| formula | method | remark | largest interstitial site radius, taken to the nearest atomic centre rather than the atom's surface [Å] |
|---|---|---|---|
| BCC Mo asymmetric tilt GB (Σ3, GB planes (552)/(112), tilt axis [11̄0]) | r²SCAN | - | 2.13 |
| (411) twin boundary in rutile TiO2 | r²SCAN | may depend on the cell's size; a lower structure may exist; the boundary is a wide layer | 2.29 |